HSE run on MgSO4 [I-4], (100) surface, 10.4 Å film finished: ionization energy = 9.5 eV
PET-MAD-S 1.6 (machine-learned potential) run on TaPd5Zn4 [P4/mmm] finished: atomic volume = 14 Å^3/atom
HSE run on LaCu4Ga6 [No. 187], neutral Cu vacancy (V_Cu) (9-fold site), 33-atom cell finished: density of states N(E) averaged over approximately E_F ± 0.4 eV = 0.281 states/eV per atom
GGA-PBEsol run on YRuIrB2 [I-4m2], Pt substituting for Ru, 1 in 5 finished: density of states N(E) averaged over approximately E_F ± 0.4 eV = 0.321 states/eV per atom
WC run on Cs5CuBi2 [R-3m], neutral Bi vacancy, 32-atom cell, from the pure elements (remark: doubtful: it includes the strain energy of another functional's geometry) finished: defect formation energy = 2.9 eV
GGA-PBEsol run on Zr4CoAg3 [No. 123] finished: atomic volume = 18 Å^3/atom
DFT-LDA run on TiNb2Mo5 [No. 139] finished: density of states N(E) averaged over approximately E_F ± 0.4 eV = 0.789 states/eV per atom
r2SCAN+SOC run on CrCuAl [No. 129], Zn at the Al position (Zn_Al), 1 in 8 finished: density of states N(E) averaged over approximately E_F ± 0.4 eV = 0.407 states/eV per atom
r2SCAN+D3(BJ) run on ordered NiTe0.25S0.25Se1.5 [No. 8] finished: density of states N(E) averaged over approximately E_F ± 0.4 eV = 0.459 states/eV per atom, alloy formation enthalpy from the C2/m parent compounds Ni2TeSe3 and Ni2SSe3 = 8.342 meV atom⁻¹
HSE run on Pd3Al [No. 127], Zn at the Al position (Zn_Al), 1 in 8 (remark: doubtful: it includes the strain energy of another functional's geometry) finished: energy of substitution = 1.5 eV
HISS+SOC run on AgAlO2 [Pna21] finished: computed E_g^dir = 3.396 eV
GGA-PBEsol run on ordered Sr0.5Ca0.5SnTe2 [No. 10], Ga at the Sn position (Ga_Sn) (site 1 of 2), 1 in 8 finished: computed maximum gap around the Fermi energy = 1.058 eV, computed energy gap between occupied and unoccupied states = 0.000 eV
r²SCAN run on VFe2Pt3 [P4/mmm] finished: net spin moment = 1.1 μB per atom
r²SCAN run on B1 cadmium selenide, Y at the Cd position (Y_Cd), 1 in 16 finished: density of states N(E) averaged over approximately E_F ± 0.4 eV = 0.063 states/eV per atom
r2SCAN+D4 run on NaLiTe [P-62m], Bi substituting for Te (next to 6 Li and 3 Na), 11.1% Bi finished: M_tot per cell = 1 μB, maximum local spin moment = 0.347 μB
GGA-PBEsol run on Co7Pd [P-6m2], neutral Co vacancy (site 2 of 3), 24-atom cell finished: mean outward displacement of first-shell atoms from the defect site = -0.013 angstrom, maximum host-atom displacement = 0.139 angstrom
GGA-PBEsol run on Bi3Te4, 2D form (remark: doubtful) finished: density of states N(E) averaged over approximately E_F ± 0.4 eV = 0.414 states/eV per atom
r2SCAN+rVV10+SOC run on HfV6Sn6 (10-11) surface [No. 191], 4.1 Å film finished: WF = 4.5 eV
HSE run on ordered Sc0.75Ga0.25N (010) surface [No. 12], 7.8 Å film finished: computed E_g^dir = 1.809 eV
DFT-LDA run on Ca4O3F2 (001) surface [No. 12], 14.3 Å film finished: computed band gap E_g = 4.0 eV
r2SCAN+rVV10 run on ordered Hf0.5Ti0.5As0.5P0.5 [No. 164], Pb at the As position (Pb_As), 1 in 8 finished: density of states N(E) averaged over approximately E_F ± 0.4 eV = 0.368 states/eV per atom
r2SCAN+SOC run on Pt2Ag3 [I4/mmm], (101) surface, 5.5 Å film (remark: doubtful) finished: density of states N(E) averaged over approximately E_F ± 0.2 eV = 0.647 states/eV per atom
GGA-PBEsol run on ordered Mg0.25Hg0.5Zn0.25S (11-20) surface [No. 160], 10.1 Å film finished: electron affinity = 4.5 eV
GGA-PBEsol run on NaAgGa2Se4 [No. 82] finished: volumetric mass density = 4.764 g/cm³, average nearest-neighbor distance = 2.495 angstrom, lattice constant a = 6.198 angstrom, lattice parameter c = 10.64 angstrom, average distance between Ag and its 4 nearest neighbours = 2.650 angstrom, average distance between Na and its 4 nearest neighbours = 2.780 angstrom